Q: What does r²SCAN+U give for trirutile cobalt(II) antimonate?
A: The net magnetization is 0.0 μB/atom.